When C incorporated on the N sublattice adjacent to Ca incorporated on the Al sublattice (C_N–Ca_Al) in wurtzite aluminum nitride [P6_3mc, No. 186] (charge 0, atom: Al with 3 N at 1.86 to 1.88 Å and 1 C at 1.94 Å, 1.9 Å from the defect) is calculated with r2SCAN ΔSCF (remark: such values missed their lab check, which had only other elements), the core-level Al 2p binding-energy shift (relative to the perfect crystal) is -0.27 eV, the initial-state part of the Al 2p shift (relative to the perfect crystal) is -0.09 eV and the final-state (screening) part of the Al 2p shift (relative to the perfect crystal) is -0.18 eV. We ran r2SCAN ΔSCF on HSE06 geometries on an Al atom (bonded to 2 O at 1.78 to 1.82 Å, 1 F at 1.88 Å and 1 As at 2.45 Å; bonded to the added F; 1.1 Å into the amorphous Al2O3 from the interface) at an O vacancy with added F (charge +1; 0.9 Å into the amorphous Al2O3 from the interface) in a stack of As-terminated In0.5Ga0.5As(001) capped with Al2O3 (remark: atoms' shifts narrowly missed their lab check; one small model of the interface; the alloy is an ordered stand-in; the frozen core made Al's shifts 12% off in test molecules) and found that its core-level Al 2p binding-energy shift (relative to the same atom without the defect) is 1.03 eV.